gaseous AlPhCl, name: chloro(phenyl)aluminium by G0W0@ωB97X-D3(BJ)//ωB97X-D3(BJ) (remark: not checked against measurements) -> binding energy of occupied level 13, counted from the highest, with levels of like energy grouped 15.6 eV, binding energy of occupied level 14, counted from the highest, with levels of like energy grouped 17.3 eV, binding energy of occupied level 15, counted from the highest, with levels of like energy grouped 19.6 eV, binding energy of occupied level 16, counted from the highest, with levels of like energy grouped 23.5 eV, binding energy of occupied level 17, counted from the highest, with levels of like energy grouped 24.6 eV, binding energy of occupied level 18, counted from the highest, with levels of like energy grouped 26.4 eV
gaseous CrS3, name: chromium trisulfide by G0W0@ωB97X-D3(BJ)//ωB97X-D3(BJ) (remark: not checked against measurements; spin-contaminated) -> binding energy of occupied level 13, counted from the highest, with levels of like energy grouped 20.5 eV, binding energy of occupied level 14, counted from the highest, with levels of like energy grouped 21.1 eV, binding energy of occupied level 15, counted from the highest, with levels of like energy grouped 21.6 eV, binding energy of occupied level 16, counted from the highest, with levels of like energy grouped 22.1 eV